DFT results

compound, symmetry, case, theory, remark, result, experiment
gallium phosphide, -, +2.4% (001) biaxial strain, r2SCAN+D3(BJ), -, softest optical mode frequency at q = 0 (negative if unstable) 360.6 1/cm, -
Li2ClBr, R-3m, -, SevenNet-0 (machine-learned potential), -, G_VRH 15.80 GPa; E_VRH 39.85 GPa; C11 51.08 GPa; C12 17.42 GPa; C13 14.48 GPa; C33 55.10 GPa, -
CaGeBr5Cl, -, 2D slab, PBEsol, -, electron affinity (EA) 5.4 eV, -
CdZnSn2O6, "R3, No. 146", -, PBEsol, doubtful, average high-frequency dielectric constant 4.931; polarization-averaged long-wavelength refractive index 2.220, -
Ba2SrTeO6, "R-3, No. 148", -, GW (G₀W₀@PBE), -, calculated direct band gap 5.768 eV, -
eta-AuSn4, "Ccce, No. 68", -1.5% (001) biaxial strain, PBEsol, doubtful, E_strain 4.137 meV/atom, -
In4PO4Cl, "C2/m, No. 12", -, PBE, -, ΔHf -1.0 eV per atom, -
Sn2CGe, R3m, -, PBEsol, -, "near-Fermi-level density of states (DOS, window half-width ≈ 0.2 eV) 0.193 states/eV per atom; average Fermi velocity 4.477 10⁵ m/s", -
Ti2GaAl, "P4/mmm, No. 123", +0.75% (001) biaxial strain, PBE, -, out-of-plane strain ε⊥ for the (001) orientation -0.727 %, -
CoAgCu, "Imm2, No. 44", external pressure of 3 GPa, MACE-MPA-0 (machine-learned potential), -, average volume per atom 13 Å3/atom, -
Ta2SSe3, "R3m, No. 160", "under biaxial strain of +3% in the (0001) plane, other dimensions fixed", PBE+D3(BJ), doubtful, "near-Fermi-level density of states (DOS, window half-width ≈ 0.4 eV) 0.609 states/eV per atom", -
ZnSnBr6, -, "sheet, +1% biaxial strain in its plane", RPBE+D3, -, electron affinity (EA) 5.1 eV, -
3R-WS2, R3m, +2% uniaxial strain along [0001], PBE+D3(BJ), -, average lateral strain -0.083 %, -
magnetite (Fe3O4), Fd-3m, -1.2% uniaxial strain along [111], PBE, "not the ground state; doubtful: the cells may be in different spin or electronic states, so their differences needn't come from the stated change", a-axis length 8.429 Å; ρ 5.135 g/cm3; mean distance to the closest neighbouring atom 1.958 Å; distance from iron to the closest atom in its first coordination shell 1.907 Å; longest center-to-vertex distance in the Fe coordination polyhedron 2.089 Å; average lateral strain -0.948 %, "unstrained Fe3O4 (cubic, Fd-3m): density = 5180 kg/m³ (293 K); unstrained Fe3O4 (magnetite (spinel), Fd-3m): a = 8.397 Å"
SnSi3, P21/m, -, r²SCAN, -, ρ 3.619 g/cm3; mean distance to the closest neighbouring atom 2.419 Å; a-axis length 7.044 Å; b lattice parameter 3.984 Å; unit cell dimension c 13.28 Å; lattice angle β of the conventional cell 90.54 degrees, -
ZrMoIr2Si2, "Pmc21, No. 26", external pressure of 2 GPa, PBE, -, average volume per atom 15 Å3/atom, -
WMoTe4, "C2/m, No. 12", -, TASK, -, calculated direct band gap 1.185 eV, -
Tb2Cr2Fe9Rh6, "R-3m, No. 166", -, PBE, -, a-axis length 8.541 Å; unit cell dimension c 13.07 Å, -
InBN2, "P3m1, No. 156", -, HSE06@PBE, -, calculated direct band gap 1.910 eV, -
WMoS2Se2, P3m1, -1.2% biaxial strain in the (0001) plane, PBE+D3(BJ), -, a-axis length 3.175 Å; unit cell dimension c 12.50 Å; ρ 7.633 g/cm3; mean distance to the closest neighbouring atom 2.440 Å; distance from sulfur to the closest atom in its first coordination shell 2.397 Å; longest center-to-vertex distance in the S coordination polyhedron 2.405 Å, -
MnZn5O6, "Cm, No. 8", -, PBE, not the ground state, calculated VBM–CBM gap 0.0 eV, -
Ti2SiGe, "P21/m, No. 11", -, PBEsol, -, "near-Fermi-level density of states (DOS, window half-width ≈ 0.4 eV) 0.451 states/eV per atom", -
CrMoN2, "P-3m1, No. 164", -, PBE, doubtful, a-axis length 2.795 Å; unit cell dimension c 5.397 Å; ρ 8.002 g/cm3; mean distance to the closest neighbouring atom 2.073 Å; distance from nitrogen to the closest atom in its first coordination shell 2.041 Å; longest center-to-vertex distance in the N coordination polyhedron 2.168 Å, -
bcc potassium, -, -, optB88-vdW, -, "near-Fermi-level density of states (DOS, window half-width ≈ 0.2 eV) 0.660 states/eV per atom; average Fermi velocity 8.884 10⁵ m/s; G_VRH 2.84 GPa; E_VRH 7.48 GPa; C11 9.01 GPa; C12 5.65 GPa", "shear modulus = 1.3 GPa (bcc), Young's modulus = 3.53 GPa (bcc, 90 K), C11 = 3.7 GPa (300 K), C12 = 3.14 GPa (A2, single crystal, 298 K, adiabatic)"